First-principles data

At the r2SCAN+SOC level, BaPtGe$_3$ (space group I4mm, no. 107) shows a heat of formation of -0.67 eV atom⁻¹. At the DFT (r2SCAN) level, Ge5Si2C (space group P3m1) shows an average volume per atom of 19.3 Å³ per atom. According to DFT (r2SCAN), CdZn2Te3 (space group Cc) (+1.5% biaxial strain in the (001) plane) has a strain energy per atom of 3.949 meV atom⁻¹ and a mean in-plane normal stress in the tension-positive convention of 1.346 GPa. According to DFT (r2SCAN), TiCr$_2$ (space group Fd-3m, no. 227) (+1.12% shear strain between [001] and [110]) (remark: without LO-TO splitting) has an ω$_{max}$(Γ) of 411 cm-1. According to PBEsol+SOC, KIrTe$_2$ (space group P-3m1, no. 164) has an electron effective mass of 0.28 m0. At the DFT (PBEsol) level, YTaN2O (space group Ima2) shows a heat of formation of -2.06 eV atom⁻¹. At the DFT (r2SCAN) level, TiVMoCo (space group F-43m, no. 216) shows an EPC constant λ of 0.163 and an electron MFP at 300 K of 12.19 nm. At the WC level, NaIrS$_2$ (space group R-3m, no. 166) shows an electron effective mass of 0.36 m0. According to WC, Nb2Ni (space group I4/mcm) has an electronic density of states near the Fermi level (within about 0.2 eV) of 1.203 states/eV per atom. According to DFT (PBEsol), SrAgO$_2$ (space group P4/mmm, no. 123) has a ρ(300 K) of 12.2 uOhm cm. According to HISS, CuTlO$_2$ (space group R-3m, no. 166) (remark: doubtful) has a calculated E$_{gap}$ of 1.19 eV. According to DFT (r2SCAN), ZnLa$_3$O (space group Pm-3m, no. 221) (remark: without LO-TO splitting) has an ω$_{max}$(Γ) of 363 cm-1.